ordered Mg0.25Zn0.75Se (No. 215), Ta(Zn), alloy with ordered site occupancies by r2SCAN -> distance from the Ta atom to its nearest neighbour, Se (charge +1) 2.54 Å, displacement of the Ta atom from the lattice site (charge +1) 0.01 Å
Ge_1 on Ru(10-10) by transition-state theory on RPBE with PBEsol's prefactor (remark: the same calculation in r2SCAN+rVV10 missed its lab check on barriers; the program warned about an electronic state; the slab's magnetism may be an artefact) -> rate per path of hopping in the second easiest direction (25 °C) 6e-05 s⁻¹, rate per path of hopping in the second easiest direction (100 °C) 0.13 s⁻¹, rate per path of hopping in the second easiest direction (250 °C) 870 s⁻¹, rate per path of hopping in the second easiest direction (400 °C) 110000 s⁻¹
monoclinic HfO2 (P21/c), Ca on Hf's site next to interstitial H, charge 0, spin 1/2, about C1 symmetry, nucleus: O with 1 H at 1.78 Å, 2 Hf at 2.02 to 2.07 Å and 1 Ca at 2.24 Å, 2.76 Å from the atom with the most spin by HSE06 (remark: this charge is never the stable one) -> isotropic ¹⁷O hyperfine coupling a -4.05 MHz, axial ¹⁷O hyperfine coupling b (A∥ = a + 2b) -3.39 MHz, quadrupole coupling eQVzz/h of ¹⁷O 1.70 MHz, field-gradient asymmetry η 0.25, net spin on the atom (in its Voronoi cell) 0.018 electrons, net s spin on the atom (in its PAW sphere) 0.001 electrons
β-Si3N4(0001) with surface densities of 6.0 nm⁻² for OH and 6.0 nm⁻² for NH, band of the N-H stretch of hydrogen-bonded NH bonded to two Si (one mode per cell) at the reacting site after the step O-H* + HfCl4 → O-HfCl3* + HCl, cell area 1.5 nm² by r2SCAN+rVV10 (remark: such values missed their lab check in r2SCAN+rVV10; the product may have lower forms; rough for a hydrogen-bonded group) -> anharmonic wavenumber (Morse estimate) 3332 cm-1